Within HSE06 hybrid DFT, a silicon dangling bond back-bonded to three silicon atoms near the interface of SiO<sub>2</sub> with Si(001) (model #3) (0.8 Å into the Si from interface 2, total charge 0, reaction: Si• + H2O → Si-OH + H) (remark: one path at one site in one model; the bonds that change differ from those named; the released atom ends up bonded, not free; the reactants have a lower arrangement; not checked against measurements) is found to have an energy of the initial state relative to the neutral dangling bond alone and H2O in the gas of 0.08 eV.
a near-interface Si dangling bond with three C back-bonds at SiO<sub>2</sub> on both polar faces of 4H-SiC, in model 3 (0.6 Å into the 4H-SiC from interface 1, the Si face, (0001), of 4H-SiC against SiO2, total charge 0, reaction: Si• + H2O → Si-OH + H) was studied in LC-ωPBE (remark: one path at one site in one model; the released atom ends up bonded, not free; not checked against measurements), where its energy of the initial state relative to the neutral dangling bond alone and H2O in the gas equals -0.02 eV and its energy of the final state relative to the neutral dangling bond alone and H2O in the gas equals -2.70 eV.